Calculated properties

We ran DFT-HSE06 on Fe on La's site in hexagonal La2O3 (space group P-3m1) (charge +1, spin 3, about Cs symmetry, nucleus: O with 5 La at 2.68 to 2.80 Å and 4 O at 2.97 to 3.02 Å, 3.31 Å from the atom with the most spin) and found that its ¹⁷O Fermi contact term is -6.71 MHz, its uniaxial hyperfine constant b of the oxygen-17 nucleus (A∥ = a + 2b) is -21.0 MHz, its nuclear quadrupole coupling constant of ¹⁷O is -15.8 MHz, its ηQ is 0.01, its spin-up minus spin-down electron count in the atom's Voronoi cell is 0.879 electrons and its integrated s spin density inside the atomic PAW sphere is 0.012 electrons.

When the Mg(Ga)–Mg(Ga) pair in monoclinic Ga2O3 (charge +1, spin 3/2, on the Ga site with 6 O at a mean 2.00 Å and the Ga site with 6 O at a mean 2.00 Å, about C1 symmetry, nucleus: O with 2 Ga at 1.91 to 2.10 Å and 1 Mg at 2.14 Å, 3.15 Å from the atom with the most spin) is calculated with r2SCAN on HSE06 geometries (remark: in a test radical the isotropic part was over 25% off the all-electron value), the ¹⁷O Fermi contact term is -31.3 MHz and the uniaxial hyperfine constant b of the oxygen-17 nucleus (A∥ = a + 2b) is -37.8 MHz.

When the Si(Al)–C(O) pair in corundum (Al2O3) (charge 0, spin 1/2, about C1 symmetry, nucleus: O with 3 Al at 1.88 to 1.98 Å and 1 Si at 1.92 Å, 2.66 Å from the atom with the most spin) is calculated with PBEsol on HSE06 geometries, the ¹⁷O Fermi contact term is -9.42 MHz, the uniaxial hyperfine constant b of the oxygen-17 nucleus (A∥ = a + 2b) is -4.50 MHz, the nuclear quadrupole coupling constant of ¹⁷O is 2.83 MHz and the spin-up minus spin-down electron count in the atom's Voronoi cell is 0.028 electrons.

When Cu on Zn's site next to In on Zn's site in wurtzite ZnO (space group P63mc) (charge +1, spin 1/2, about C1 symmetry, nucleus: O with 1 Cu at 1.91 Å and 3 Zn at 1.96 to 1.99 Å, 1.91 Å from the atom with the most spin) is calculated with r2SCAN on HSE06 geometries (remark: in a test radical the isotropic part was over 25% off the all-electron value), the ¹⁷O Fermi contact term is -16.9 MHz and the uniaxial hyperfine constant b of the oxygen-17 nucleus (A∥ = a + 2b) is -12.8 MHz.